Simulation summary

Calculations on Pb2HfTiO6 in P4/mmm with PBEsol yield a mean atomic volume of 13.1 Å3/atom.